DFT results

- cubic lead zirconium ruthenium oxide (Pb2ZrRuO6) [No. 225]: WC density of electronic states g(E) within roughly 0.2 eV on either side of the Fermi level 0.297 states/eV per atom, degree of spin polarisation around E_F -85.16 %, maximum local spin moment 1.328 Bohr magnetons
- rocksalt HfN [No. 225]: DFT-LDA density of electronic states g(E) within roughly 0.2 eV on either side of the Fermi level 0.288 states/eV per atom, ⟨v_F⟩ 11.45 10⁵ m/s, G_VRH 176.2 GPa, Hill-averaged Young's modulus 443.6 GPa, elastic stiffness coefficient c11 684.7 GPa, elastic stiffness coefficient c12 116.9 GPa [expt.: shear modulus 174 GPa (rock salt), Young's modulus 530 GPa (fcc), C11 679 GPa (rock salt), C12 119 GPa (rock salt)]
- orthorhombic Co-Ni-Cu-Al compound CoNiCuAl3 [No. 38]: SCAN density of electronic states g(E) within roughly 0.2 eV on either side of the Fermi level 0.398 states/eV per atom
- V2O5 [Cmmm], on the lattice of Ta2O5: r²SCAN density of electronic states g(E) within roughly 0.2 eV on either side of the Fermi level 0.255 states/eV per atom
- orthorhombic Pb4CGe3 [No. 38]: GGA-PBE density of electronic states g(E) within roughly 0.2 eV on either side of the Fermi level 0.279 states/eV per atom
- orthorhombic ordered W0.5Mo0.5N [No. 25], -1.2% uniaxial strain parallel to [001]: GGA-PBEsol density of electronic states g(E) within roughly 0.2 eV on either side of the Fermi level 0.505 states/eV per atom, ⟨v_F⟩ 5.639 10⁵ m/s, elastic strain energy 2.547 meV per atom, uniaxial stress (tension positive) -6.590 GPa
- cubic lanthanum manganese oxide (LaMnO3) [No. 221]: GGA-PBE density of electronic states g(E) within roughly 0.2 eV on either side of the Fermi level 0.237 states/eV per atom, degree of spin polarisation around E_F -25.87 %, maximum local spin moment 3.278 Bohr magnetons [expt.: LaMnO3 (orthorhombic, Pnma): ordered moment 3.7 μB (for Mn, 4.2 K)]
- tetragonal Cu2Li4GeSb [No. 115]: GGA-PBE density of electronic states g(E) within roughly 0.2 eV on either side of the Fermi level 0.216 states/eV per atom
- hexagonal ordered Hf0.5Zr0.5N [No. 187], +2.25% (10-10) biaxial strain, out-of-plane dimension fixed: DFT-LDA density of electronic states g(E) within roughly 0.2 eV on either side of the Fermi level 0.282 states/eV per atom
- theta-Al2Cu [I4/mcm]: GGA-PBEsol density of electronic states g(E) within roughly 0.2 eV on either side of the Fermi level 0.339 states/eV per atom, Drude plasma energy ħω_p averaged over directions 8.806 eV, Drude plasma frequency for light polarized in the basal plane 8.649 eV, Drude ħω_p (c-axis component) 9.113 eV, ρ × λ (directional average) 7.475 10⁻¹⁶ Ω m², basal-plane ρλ 7.896 10⁻¹⁶ Ω m²
- monoclinic cobalt palladium nickel germanide (CoPd2NiGe4) [No. 6], -0.75% uniaxial strain parallel to [001]: AM05 density of electronic states g(E) within roughly 0.2 eV on either side of the Fermi level 0.312 states/eV per atom
- hexagonal molybdenum nickel phosphide (MoNiP) [No. 189], cell parameters taken from MnNiP: GGA-PBE density of electronic states g(E) within roughly 0.2 eV on either side of the Fermi level 0.709 states/eV per atom
- monoclinic titanium iridium platinum silicide (Ti2IrPtSi4) [No. 6], +3% (100) biaxial strain, out-of-plane dimension fixed: DFT-LDA density of electronic states g(E) within roughly 0.2 eV on either side of the Fermi level 0.487 states/eV per atom, elastic strain energy 30.40 meV per atom, avg. in-plane stress (+ = tension) 10.99 GPa
- PbCrSi [C2]: GGA-PBE density of electronic states g(E) within roughly 0.2 eV on either side of the Fermi level 0.681 states/eV per atom, degree of spin polarisation around E_F 10.20 %, maximum local spin moment 2.659 Bohr magnetons
- hexagonal hafnium tungsten nitride (HfWN2) [No. 187], at a pressure of 4 GPa: SCAN density of electronic states g(E) within roughly 0.2 eV on either side of the Fermi level 0.207 states/eV per atom, ⟨v_F⟩ 2.930 10⁵ m/s
- trigonal cobalt tin nitride (CoSnN2) [No. 156]: GGA-PBE density of electronic states g(E) within roughly 0.2 eV on either side of the Fermi level 0.442 states/eV per atom, ⟨v_F⟩ 3.464 10⁵ m/s, degree of spin polarisation around E_F -14.76 %, maximum local spin moment 1.542 Bohr magnetons
- D022 Ni3V [No. 139]: GGA-PBEsol density of electronic states g(E) within roughly 0.2 eV on either side of the Fermi level 0.659 states/eV per atom, ⟨v_F⟩ 2.740 10⁵ m/s
- tetragonal nickel selenide (NiSe) [No. 129]: r²SCAN density of electronic states g(E) within roughly 0.2 eV on either side of the Fermi level 1.288 states/eV per atom, ⟨v_F⟩ 2.930 10⁵ m/s
- monoclinic Ru-Ir compound Ru4Ir [No. 8]: RPBE density of electronic states g(E) within roughly 0.2 eV on either side of the Fermi level 0.783 states/eV per atom
- hexagonal rubidium zirconium bromide (RbZrBr3) [No. 194], sheared by +4.5% between the [1-100] and [11-20] axes: AM05 density of electronic states g(E) within roughly 0.2 eV on either side of the Fermi level 0.471 states/eV per atom
- hexagonal Ir-Rh-Cu compound IrRhCu6 [No. 187], at a pressure of 12 GPa: GGA-PBEsol density of electronic states g(E) within roughly 0.2 eV on either side of the Fermi level 0.858 states/eV per atom
- fluorite-type Sn2Pt: GGA-PBE density of electronic states g(E) within roughly 0.2 eV on either side of the Fermi level 0.354 states/eV per atom, ⟨v_F⟩ 9.098 10⁵ m/s, G_VRH 24.41 GPa, Hill-averaged Young's modulus 67.27 GPa, elastic stiffness coefficient c11 132.2 GPa, elastic stiffness coefficient c12 71.54 GPa
- K2WTlF6 [Fm-3m]: GGA-PBEsol density of electronic states g(E) within roughly 0.2 eV on either side of the Fermi level 1.545 states/eV per atom
- trigonal tantalum tungsten molybdenum nitride (Ta2W2MoN5) [No. 156]: TPSS (remark: doubtful: the k-mesh, or the interpolation on it, may be too coarse) density of electronic states g(E) within roughly 0.2 eV on either side of the Fermi level 0.395 states/eV per atom
- hexagonal Nb2CO [No. 187], at a pressure of 15 GPa: GGA-PBE density of electronic states g(E) within roughly 0.2 eV on either side of the Fermi level 0.124 states/eV per atom
- CuGaO2 [P3m1], at 4 GPa: RPBE+D3 density of electronic states g(E) within roughly 0.2 eV on either side of the Fermi level 0.439 states/eV per atom, ⟨v_F⟩ 1.170 10⁵ m/s
- BaSrTiNbO6 [F-43m]: GGA-PBEsol density of electronic states g(E) within roughly 0.2 eV on either side of the Fermi level 0.199 states/eV per atom
- HfSTe [P3m1], +2% uniaxial strain along [11-20]: PBE+D3(BJ) density of electronic states g(E) within roughly 0.2 eV on either side of the Fermi level 0.191 states/eV per atom, ⟨v_F⟩ 3.682 10⁵ m/s, elastic strain energy 2.602 meV per atom, uniaxial stress (tension positive) 1.775 GPa
- cubic platinum silicide (PtSi) [No. 198]: r²SCAN density of electronic states g(E) within roughly 0.2 eV on either side of the Fermi level 0.196 states/eV per atom
- hexagonal Ag-Al compound AgAl [No. 187], biaxially strained by +0.8% in the (0001) plane: GGA-PBEsol density of electronic states g(E) within roughly 0.2 eV on either side of the Fermi level 0.247 states/eV per atom, ⟨v_F⟩ 9.624 10⁵ m/s, elastic strain energy 1.230 meV per atom, avg. in-plane stress (+ = tension) 1.522 GPa
- hexagonal Ir-Ag compound IrAg [No. 187], cell parameters taken from CoAg: GGA-PBE density of electronic states g(E) within roughly 0.2 eV on either side of the Fermi level 1.228 states/eV per atom, maximum local spin moment 0.000 Bohr magnetons
- tetragonal Ti-Ag compound Ti2Ag [No. 139], +1.5% uniaxial strain parallel to [110]: DFT-LDA density of electronic states g(E) within roughly 0.2 eV on either side of the Fermi level 0.703 states/eV per atom, ⟨v_F⟩ 3.396 10⁵ m/s, elastic strain energy 0.736 meV per atom, uniaxial stress (tension positive) 1.075 GPa